Simulation summary

Q: What does PBE+D3(BJ) give for BiSbS2 (P3m1)?
A: The formation energy is -0.35 eV atom⁻¹.

Task: estimate the r2SCAN meta-GGA result for AuCu3-type YSn3 (Pm-3m) (-2.4% uniaxial strain along [111]) (remark: doubtful).
Answer: density of states N(E) averaged over approximately EF ± 0.2 eV 0.463 states/eV per atom

Task: estimate the PET-OMat-S (machine-learned potential) result for a sheet of ordered Sn0.75Ge0.25S2 (uniaxial strain εxx = +2%, x ∥ shortest lattice vector).
Answer: strain energy Es 2.882 meV/atom and uniaxial membrane stress (negative in compression) 1.181 N/m

Q: What does r2SCAN meta-GGA give for SnZr3Ba4O12 (P4/mmm)?
A: The electron band mass is 0.59 mₑ.

Q: What does DFT (PBE) give for beta-Mo2ZrO8?
A: The electron band mass is 1.65 mₑ.

Q: What does r2SCAN meta-GGA give for AlGa4InSb6 (Cm) (biaxial ε∥ = +3%, (001) plane)?
A: The longest Sb–neighbour distance in the first coordination sphere is 2.863 Å and the perpendicular strain ε⊥ along the (001) normal is -2.148 %.

Task: estimate the PET-OMat-S (machine-learned potential) result for Ni4MgGe (P-6m2).
Answer: bulk modulus K 150 GPa

Task: estimate the DFT (PBE) result for Sc2GaAlO6 (P-6m2).
Answer: electron band mass 0.56 mₑ

Task: estimate the DFT-LDA result for InGa2B3N6 (P3m1) (at 4.5 GPa).
Answer: hole effective mass mh* harmonically averaged over directions 1.038 mₑ

Q: What does HSEsol give for SnMg4N4 (P-43m)?
A: The calculated band gap Eg is 1.62 eV.

Q: What does DFT (PBE) give for PdPtSn8 (C222) (+3% uniaxial strain along [100])?
A: The uniaxial stress (+ tensile, − compressive) is 2.130 GPa.

Q: What does SevenNet-l3i5 (machine-learned potential) give for ordered TiSe0.5S0.5 (Pmm2) (biaxial ε∥ = +3.6%, (010) plane)?
A: The V/N is 17.1 A^3/atom.